Formula; Symmetry; System; Functional; Remark; Result
ordered W0.5Mo0.5Se0.5Te1.5; P-3m1; S_Te defect (site 2 of 3), on 1 of 18 sublattice sites; PBE0@PBE; doubtful: the step to a band edge, which was taken from another method's bands, may not hold here; "calculated largest eigenvalue gap in the neighborhood of the Fermi level 1.414 eV; calculated energy gap between occupied and unoccupied states 1.414 eV"
HfTiS2Se2; P2/m; sheet, 3 layers; WC; doubtful; work function 5.60 eV
GaAl2As3; I-4m2; -; PBEsol+D3(BJ); -; mean atomic volume 22.4 A^3/atom
(001)-oriented orthorhombic perovskite strontium zirconate surface; Pnma; 11.5 Å thick film; PBEsol; -; surface energy γ 1.21 J/m2
(110)-oriented zinc-blende magnesium selenide surface; -; 12.6 Å thick film; PBEsol; -; ionization potential (IP) 6.31 eV
(100)-oriented YAl3N4 surface; C2/m; 9.9 Å thick film; MACE-MPA-0 (machine-learned potential); -; surface energy γ 1.67 J/m2
tungsten diselenide; -; sheet; HSE06@PBE; -; calculated band gap 2.15 eV
HfZr2TiO8; I-4; -; HSE06; -; "calculated largest eigenvalue gap in the neighborhood of the Fermi level 5.080 eV; calculated energy gap between occupied and unoccupied states 5.080 eV"
CuPt-ordered GaAlAs2; R3m; (11-20) surface, 4.0 Å film; LDA; doubtful: it includes the strain energy of another functional's geometry; surface energy γ 0.74 J/m2
(100)-oriented ordered TiSi0.5Ge0.5 surface; C2/m; 8.9 Å thick film; WC; -; N(E) within ~0.2 eV of EF 0.720 states/eV per atom
BiSbSTe2; R3m; sheet, 1 layer; revPBE+D3; doubtful; ionization potential (IP) 6.21 eV
SnSiO4; Pnc2; -; r2SCAN; -; "volumetric mass density 5.957 g cm⁻³; average nearest-neighbor distance 1.774 Å; unit-cell edge length a 4.813 Å; b-axis lattice constant 4.477 Å; c 5.454 Å; mean interatomic distance between tin and its 6 nearest neighbouring atoms 2.042 Å"